First-principles data

Formula	Space group	Theory	Calculated direct band gap [eV]
(ClO2F)(ClO3F)	P212121	HSE06	5.55
half-Heusler LiMgP	F-43m	HSE06	3.29
W2Cr2InO3F9	R32, rhombohedral	r2SCAN+U	3.00
CrCa3O4	Pmmm, orthorhombic	HSE06	2.66